Calculated properties

[r2SCAN ΔSCF on r2SCAN+rVV10 geometries] pristine p(2×2)-reconstructed Si(100) with buckled dimers, Ta atom (bonded to 5 F, and to Si of the surface) of intact adsorbed TaF5, areal coverage of 0.85 per square nanometer (remark: not checked against measurements; partly dissociated, with a bond stretched by over 18%; less sure for a transition metal in a compound): Ta 4f7/2 BE shift, initial-state part (reference: Ta bonded to 5 F in gas-phase TaF5) = -0.50 eV
[r2SCAN ΔSCF on r2SCAN+rVV10 geometries] hydroxyl-covered (0001) face of alpha-Al2O3 bearing 15.3 bridged OH groups per square nanometre, Ta atom (bonded to 5 F, and to O of the surface) of intact adsorbed TaF5, areal coverage of 0.73 per square nanometer (remark: not checked against measurements; a bond of the surface opens; less sure for a transition metal in a compound): Ta 4f7/2 BE shift, initial-state part (reference: Ta bonded to 5 F in gas-phase TaF5) = -1.57 eV